Simulation summary

Task: estimate the ωB97X-D3(BJ) result for gaseous GeMe(OMe)3⁺ (doublet, cation of: trimethoxy(methyl)germane).
Answer: max. bond angle O-Ge-O 110 °